Simulation summary

crystal  system  functional  remark  shortest O–Zr bond [Å]  longest O–Zr bond length [Å]  interatomic distance of the O-Si bond (substrate to adsorbate) [Å]
clean m-ZrO2(-111)  surface O atom (bonded to 2 Zr, and to Si of the adsorbate; 0.1 Å above the adsorbate-free surface's top heavy atom) beside reacted trisilylamine (split into SiH3 (on O) and H6NSi2 (on Zr)), θ = 0.75 nm⁻²  r²SCAN+rVV10  other products may be lower  2.20  2.21  1.64